Calculated properties

We ran r2SCAN on In<sub>5</sub>AlAs<sub>6</sub> (space group P-4m2) and found that its formation enthalpy is -0.42 eV/atom.

We ran LDA on Ti2GeC (space group R3m) and found that its formation enthalpy is -0.88 eV/atom.

When PdGeS<sub>2</sub>Se (space group C2/m) is calculated with optB88-vdW, the formation enthalpy is -0.42 eV/atom.

When LaAl2SiSn (space group P3m1) is calculated with PBEsol, the bulk modulus B<sub>0</sub> is 67 GPa.

We ran LDA on ordered Mo<sub>0.25</sub>W<sub>0.75</sub> (space group Immm) and found that its average volume per atom is 15.3 Å³/atom.

We ran r²SCAN+SOC on La<sub>2</sub>AuAg<sub>3</sub> (space group Pmm2) and found that its average volume per atom is 24.5 Å³/atom.

We ran r2SCAN on MgMoO<sub>4</sub> (magnesium molybdate) (space group I4<sub>1</sub>/amd) and found that its formation enthalpy is -2.40 eV/atom. As measured, MgMoO4 (C2/m) has a formation enthalpy of -1400.1 kJ/mol (298 K).

We ran r2SCAN on Nb<sub>3</sub>Cu<sub>2</sub>Al (space group P4/mmm) and found that its average volume per atom is 15.4 Å³/atom.

When ordered Al<sub>0.5</sub>In<sub>0.5</sub>P<sub>0.25</sub>As<sub>0.75</sub> (space group C2/m) is calculated with PBEsol, the average volume per atom is 19.7 Å³/atom.

We ran r²SCAN+D3(BJ) on VHfS3Se (space group P3m1) and found that its single-crystal elastic constant C44 is 14.43 GPa and its largest on-site spin moment is 1.292 μB.

When Ta<sub>2</sub>ZrWC<sub>3</sub> (space group R3m) is calculated with PET-OMat-S (machine-learned potential), the formation enthalpy is -0.53 eV/atom.

We ran PBEsol on AuPd (space group I4<sub>1</sub>/amd) (using the AuCu cell parameters) and found that its lowest optical-branch frequency at the BZ center (negative for an imaginary mode) is 132.9 cm⁻¹.